diffusion of the interstitial O along the coincidence interface of Si-terminated NiSi2(111) with Si-terminated 3C-SiC(111), lattices matched 9:13 by surface cells, in-plane rotation 13.9°, SiC lattice strained to fit by 2.9% and 2.9%
functional: RPBE
remark: the same calculation in r2SCAN missed its lab check; an idealized interface
segregation energy from the same defect in bulk NiSi2 (negative if bound): -2.08 eV